First-principles data

We ran r²SCAN+rVV10 on perovskite NaNbO3 (stress-free, space group Cc) (remark: not checked against measurements) and found that its shortest pseudocubic lattice constant is 3.894 Å, its middle pseudocubic lattice constant is 3.897 Å, its longest pseudocubic lattice constant is 3.897 Å, its V_cell/Z is 59.13 Å3 and its maximum displacement d_max from ideal sites is 0.40 Å.